DFT results

At the DFT-r2SCAN level, Ga2AlN3 (space group Immm) (+1% uniaxial strain along [001]) shows a volume of 9.1 Å³/atom.

At the DFT-PBE level, NbW2IrO8 (space group Cmmm) shows a volume of 11.5 Å³/atom.

According to DFT-PBEsol, YPtZn (space group I4mm) (strained +2.25% in shear between [001] and [100]) has a mean distance to the nearest neighbour of 2.769 Å, a shortest distance from Y to its first shell of neighbours of 2.821 Å and a longest distance from Y to its first shell of neighbours of 3.021 Å.

At the GFN1-xTB (tight binding) level, WZrS4 (space group P-6m2) (remark: doubtful: it relaxed to a cell whose proportions differ from the given one's by over 8%) shows a lowest optical phonon at the zone centre (negative if imaginary) of 24.07 cm⁻¹.

At the MACE-MPA-0 (machine-learned potential) level, Fe6PtCo (space group P4/mmm) (biaxial ε∥ = -1.5%, (110) plane) shows an energy relative to the unstrained cell of 3.491 meV/atom and a mean in-plane stress, positive in tension of -2.893 GPa.

At the DFT-PBEsol level, Sn2Si3Ge5 (space group C2) (uniaxial [100] strain of -2%) shows a volume of 23.5 Å³/atom.

According to DFT (LDA), In2GaP3 (space group Imm2) (remark: doubtful: it includes the strain energy of another functional's geometry) has a formation energy of -0.27 eV/atom.

According to LAK, Mo2Al (space group I4/mmm) (remark: doubtful: it includes the strain energy of another functional's geometry) has a formation energy of -0.18 eV/atom.